At the r2SCAN ΔSCF on r2SCAN+rVV10 geometries level, a surface As atom (bonded to 3 Ga, and to Al of the adsorbate; 0.2 Å below the adsorbate-free surface's top heavy atom) beside intact adsorbed AlMe2Cl on bare GaAs(110) surface (areal coverage of 0.74 per square nanometer) (remark: its lab check passed, but had no case like this) shows an As 3d5/2 CLS relative to the substrate component of 0.18 eV, an initial-state component of the As 3d5/2 binding energy shift with respect to the substrate line of 0.00 eV and a relaxation contribution to the As 3d5/2 chemical shift with respect to the substrate peak of 0.18 eV.